## LiMg₂Tl (Fm-3m)
r²SCAN results
interband ε2 (0.5 eV): 21
interband ε2 (0.75 eV): 4.1
interband ε2 (1 eV): 30
interband ε2 (1.25 eV): 36
interband ε2 (1.5 eV): 38
interband ε2 (2 eV): 60

## Mo₈NbTa₂ (C2/m)
r²SCAN results
plasma frequency: 6.52 eV
rms Fermi velocity: 7.38 ×10⁵ m/s
resistivity times mean free path: 9.14 ×10⁻¹⁶ Ω m²
lowest plasma frequency: 6.02 eV
highest plasma frequency: 6.85 eV
resistivity times mean free path along best axis: 8.56 ×10⁻¹⁶ Ω m²

## ZrO2 (P4/nbm)
r2SCAN with spin–orbit coupling results
r2SCAN gap with the coupling: 4.59 eV
measured: ZrO2 (phase not stated): band gap 5.8 eV (indirect)

## Br₆LiPtRb (P312)
r2SCAN+rVV10 results
nearest neighbours (Pt–Br): 2.48 Å
nearest neighbours (Li–Br): 2.66 Å
nearest neighbours (Rb–Br): 3.37 Å

## β-Mo₂O₈RbSm
r²SCAN results
field gradient Vzz (Rb): 3.34 ×10²¹ V/m²
field gradient's asymmetry (Rb): 0.57
quadrupole coupling size (Rb): 10.8 MHz
highest NQR line (Rb): 5.67 MHz
field gradient Vzz (Mo): -8.37 ×10²¹ V/m²
field gradient's asymmetry (Mo): 0.32

## OSc₂Sn₂Sr₂ (I4/mmm)
r²SCAN results
bulk modulus: 56 GPa

## FORh (Pmmn)
r2SCAN+rVV10 results
hole mass (along b): 0.16 m_e
hole mass (along a): 2.6 m_e
hole mass (along c): 3.8 m_e

## Y2Pd4GaAl3 (P-4m2)
r²SCAN results
shear modulus: 22.8 GPa
Young's modulus: 64.1 GPa
Poisson ratio: 0.41
density: 6.82 g/cm³
hydrostatic bulk modulus: 115 GPa
universal anisotropy index: 2.2

## CHf₅N₄ (R-3m)
r²SCAN results
states at the Fermi level per eV per atom of its element (Hf 5d): 0.42
states at the Fermi level per eV per atom of its element (C 2p): 0.11
states at the Fermi level per eV per atom of its element (N 2p): 0.10

## Sc2RuZnC (P4/mmm)
r²SCAN results
formation energy: -0.5 eV per atom

## Cr₂Pt₉Sb (P4/mmm)
r²SCAN results
magnetic moment: 0.5 μB per atom

## As₄Ni₆Y (P-6m2)
r²SCAN results
volume: 14 Å³ per atom